DFT results

crystal	symmetry	system	theory	result
diamond cubic elemental silicon	Fd3̄m	(Hᵢ + Zn(Si)) complex, charge state 0, C1 symmetry, close to Cs	RPBE at r2SCAN's lattice	bond length H-Si (at the defect, 64-site cell, one k-point) 1.516 Å
zinc-blende Si₀.₅Ge₀.₅	F4̄3m	Hᵢ center, ordered alloy, q = +1, C3v	HSE06 at r2SCAN's lattice	bond length H-Si (at the defect, 64-site cell, one k-point) 1.556 Å
4H-carborundum	-	(Hᵢ + V(C)) complex, 4H polytype, charge state +3, C1 symmetry, close to Cs	HSE06 at r2SCAN's lattice	bond length H-Si (the shortest at the defect) 1.745 Å